First-principles data

At the LC-ωPBE-D3(BJ)/SMD//B3LYP-D4 level, the aqueous reaction HF + ZrF3(OSi(OH)3) → Si(OH)4 + ZrF4 (undissociated molecules at 1 mol/L in pure water, no explicit solvent) (remark: checked against only a few measurements; the continuum hydrates HF too weakly) shows a reaction free energy at 25 °C of -39.8 kJ mol⁻¹.

At the PBEsol on HSE06 geometries level, the Mg_In–V_P pair in indium monophosphide (charge +1, spin 1/2, about C3v symmetry, nucleus: In with 4 P at 2.55 to 2.59 Å, 4.03 Å from the atom with the most spin, mean of 3 alike) (remark: this charge is never the stable one) shows a site spin magnetisation (Voronoi-cell integration) of 0.006 electrons.

At the ωB97M-V/SMD//B3LYP-D4 with no outer waters level, the aqueous conversion of [Ce(C3H6NO3)(H2O)6]²⁺ (capped square antiprismatic, doublet, ligand bound by 1 alcohol OH, 1 amine N and 1 carboxyl O, protonated at coordinated alcohol O) to [Ce(C3H6NO3)(H2O)7]²⁺ (tricapped trigonal prismatic, doublet, ligand bound by 1 amine N and 1 carboxyl O, protonated at alcohol O) (balanced by liquid water; ligand, in any protonation state: L-serinate) (remark: not checked against measurements) shows a standard-state Gibbs free energy change (25 °C) of 24.0 kJ mol⁻¹.

At the r2SCAN+rVV10//rev-vdW-DF2 level, the reaction SiCl3* → SiCl2* + Cl* on Ni-terminated δ-Ni2Si(100) (axes b < a < c) precovered with 13.4 Si per nm² (1.05 nm² cell) (remark: the same calculation in rev-vdW-DF2 missed its lab check on clean surfaces' barriers; the barrier may be too high, as the path starts above the reactants' lowest state; the saddle has no imaginary mode on a rigid slab; the surface itself rearranges) shows an E_TS(covered) − E_TS(clean), both relative to the gas phase of 0.99 eV.